Simulation summary

clean GaAs(111)A-2×2, neutral Se atom on As's site, 1.66 nm² cell
functional: RPBE//r2SCAN+rVV10
remark: r2SCAN+rVV10 missed its lab check; includes a rearrangement of the surface; may include the trapping of the dopant's carrier
segregation energy from layer 6 to a fourfold site in layer 2, negative if favored: -0.18 eV

(111)A-oriented GaAs with a clean 2×2 surface, neutral N atom on As's site, 1.66 nm² surface cell
functional: r2SCAN+rVV10
remark: this method missed its lab check
segregation energy from layer 6 to a fourfold site in layer 2, negative if favored: 0.19 eV
E_seg (layer 6 → layer 2, threefold site), negative if favorable: -0.33 eV
layer-6-to-layer-4 segregation energy, negative values favour segregation: 0.15 eV